crystal & symmetry & system & method & avg. m$_{h}$* at the HSE06 level [m_e] \\
\hline
In$_{3}$ClF$_{2}$ & R3, no. 146 & carriers: holes & HSE06 with spin-orbit coupling where it matters, averaged at 300 K & 0.92 \\